First-principles data

Task: estimate the DFT-LDA result for Sc5Co4Ni in P4/mmm (uniaxial strain ε = +1.6% along [100]).
Answer: density of states within about 0.2 eV of the Fermi energy 0.677 states/eV per atom and maximum site-projected spin moment 0.039 μ_B

Task: estimate the MS0 result for AuPbBi in F-43m.
Answer: density of states within about 0.2 eV of the Fermi energy 0.373 states/eV per atom and average v_F 8.296 10⁵ m/s

Q: What does AM05 give for TaCrC in P3m1?
A: The density of states within about 0.2 eV of the Fermi energy is 0.431 states/eV per atom and the average v_F is 3.949 10⁵ m/s.

Task: estimate the GGA-PBEsol result for CuGaW2O6 in R3.
Answer: density of states within about 0.2 eV of the Fermi energy 0.501 states/eV per atom

Q: What does DFT-LDA give for Mg2Cu in P63/mmc?
A: The density of states within about 0.2 eV of the Fermi energy is 0.306 states/eV per atom.

Q: What does WC give for Si2GeSn in P3m1 (-3% biaxial (10-10) strain at constant perpendicular cell length)?
A: The density of states within about 0.2 eV of the Fermi energy is 0.147 states/eV per atom, the strain energy is 23.96 meV per atom and the average in-plane normal stress (+ tensile, − compressive) is -5.559 GPa.

Q: What does WC give for epsilon-Ti2N?
A: The density of states within about 0.2 eV of the Fermi energy is 0.482 states/eV per atom.

Q: What does DFT-LDA give for BaIr3B2 in P6/mmm?
A: The density of states within about 0.2 eV of the Fermi energy is 0.204 states/eV per atom.

Task: estimate the HSE result for AgCuSn in I4mm.
Answer: density of states within about 0.2 eV of the Fermi energy 0.244 states/eV per atom

Task: estimate the HSE result for Zr8Pd in I4/mmm (fixed Ta8Pd cell).
Answer: density of states within about 0.2 eV of the Fermi energy 0.996 states/eV per atom

Q: What does SCAN give for Pd2B in Pnnm (under biaxial strain of -2.4% in the (100) plane)?
A: The density of states within about 0.2 eV of the Fermi energy is 0.252 states/eV per atom.

Task: estimate the r2SCAN+rVV10 result for YPtAuAg in I-4m2 (+0.5% uniaxial strain along [001]).
Answer: density of states within about 0.2 eV of the Fermi energy 0.385 states/eV per atom, average v_F 5.633 10⁵ m/s, strain energy 0.122 meV per atom and uniaxial tensile stress (negative in compression) 0.484 GPa

Q: What does HSE give for WRuIr2 in Amm2?
A: The density of states within about 0.2 eV of the Fermi energy is 0.316 states/eV per atom.

Q: What does HSE give for HfV2N in P4/nmm?
A: The density of states within about 0.2 eV of the Fermi energy is 0.669 states/eV per atom.

Q: What does optB86b-vdW give for TaAgCo4 in F-43m?
A: The density of states within about 0.2 eV of the Fermi energy is 1.424 states/eV per atom, the DOS spin polarization near E_F is -55.48 % and the maximum site-projected spin moment is 0.802 μ_B.

Q: What does WC give for Y2ZnAl in P4/mmm?
A: The density of states within about 0.2 eV of the Fermi energy is 0.610 states/eV per atom and the average v_F is 3.527 10⁵ m/s.

Q: What does GGA-PBEsol give for Lu2In2S in R-3m?
A: The density of states within about 0.2 eV of the Fermi energy is 0.535 states/eV per atom, the isotropic shear modulus μ (Hill approximation) is 23.59 GPa, the E_VRH is 63.36 GPa, the elastic stiffness coefficient c11 is 101.9 GPa, the elastic stiffness coefficient c12 is 34.58 GPa and the elastic stiffness coefficient c13 is 50.93 GPa.

Q: What does r²SCAN give for NiSn in P63/mmc (uniaxial strain ε = -0.75% along [0001])?
A: The density of states within about 0.2 eV of the Fermi energy is 0.488 states/eV per atom, the average v_F is 7.487 10⁵ m/s, the strain energy is 0.436 meV per atom and the uniaxial tensile stress (negative in compression) is -1.108 GPa.

Task: estimate the mBEEF result for Ta4WRu3 in P4/mmm.
Answer: density of states within about 0.2 eV of the Fermi energy 0.876 states/eV per atom

Q: What does r2SCAN+rVV10 give for Pt3SSe2Te3 in P3m1 (remark: doubtful)?
A: The density of states within about 0.2 eV of the Fermi energy is 0.265 states/eV per atom.

Q: What does WC give for PtCd3 in P4/mmm (fixed PtAu3 cell)?
A: The density of states within about 0.2 eV of the Fermi energy is 0.315 states/eV per atom.

Q: What does r2SCAN+rVV10 give for Co2NiAl in P4/mmm (-3% uniaxial strain along [110], other dimensions held)?
A: The density of states within about 0.2 eV of the Fermi energy is 0.651 states/eV per atom, the average v_F is 2.587 10⁵ m/s, the DOS spin polarization near E_F is -65.42 % and the maximum site-projected spin moment is 1.639 μ_B.

Task: estimate the GGA-PBEsol result for Nb2NiAl3 in R-3m.
Answer: density of states within about 0.2 eV of the Fermi energy 0.625 states/eV per atom, isotropic shear modulus μ (Hill approximation) 112.7 GPa, E_VRH 276.4 GPa, elastic stiffness coefficient c11 316.3 GPa, elastic stiffness coefficient c12 72.22 GPa and elastic stiffness coefficient c13 105.7 GPa

Q: What does DFT-LDA give for ZnScSe2 in R-3m?
A: The density of states within about 0.2 eV of the Fermi energy is 0.542 states/eV per atom and the average v_F is 3.366 10⁵ m/s.

Task: estimate the PBEsol+SOC result for MgMnNi4Au2N2 in I4/mmm (remark: not the ground state).
Answer: density of states within about 0.2 eV of the Fermi energy 0.559 states/eV per atom, maximum site-projected spin moment 3.139 μ_B and maximum absolute site-resolved orbital moment m_orb 0.025 μ_B

Task: estimate the GGA-PBEsol result for BaPd2Sb in R-3m.
Answer: density of states within about 0.2 eV of the Fermi energy 0.507 states/eV per atom, average v_F 5.365 10⁵ m/s, isotropic shear modulus μ (Hill approximation) 24.39 GPa, E_VRH 64.73 GPa, elastic stiffness coefficient c11 131.4 GPa and elastic stiffness coefficient c12 59.08 GPa

Task: estimate the HSE result for Ag2As in P4/nmm.
Answer: density of states within about 0.2 eV of the Fermi energy 0.372 states/eV per atom

Task: estimate the HSE result for Nb5Pt3 in Cmmm.
Answer: density of states within about 0.2 eV of the Fermi energy 0.582 states/eV per atom

Task: estimate the vdW-DF-cx result for YPt6B2 in P6/mmm.
Answer: density of states within about 0.2 eV of the Fermi energy 0.279 states/eV per atom

Q: What does r2SCAN+SOC give for Pd3AgCu2 in P-3m1 (+1.2% shear strain between [11-20] and [0001])?
A: The density of states within about 0.2 eV of the Fermi energy is 0.448 states/eV per atom.

Q: What does r²SCAN give for HfMoTi2N4 in Pmm2?
A: The density of states within about 0.2 eV of the Fermi energy is 0.479 states/eV per atom.

Q: What does HISS+SOC give for Hf4SiC2P in P-6m2?
A: The density of states within about 0.2 eV of the Fermi energy is 0.248 states/eV per atom.